Simulation summary

crystal & space group & system & theory & result \\
\hline
Co$_4$Rh$_5$Zn & No. 123 & +1% axial strain in the [100] direction & PET-OMat-S (machine-learned potential) & volume 13.0 Å³ per atom \\
InAlO$_3$ & No. 161 & - & DFT-PBEsol & volume 10.2 Å³ per atom \\
HNiOCl & No. 8 & parallel (FM) spin order & DFT (r2SCAN) & largest spin moment on one atom 1.599 μB \\
AuCuIn$_2$Si$_4$ & No. 156 & - & DFT (r2SCAN) & volume 19.1 Å³ per atom \\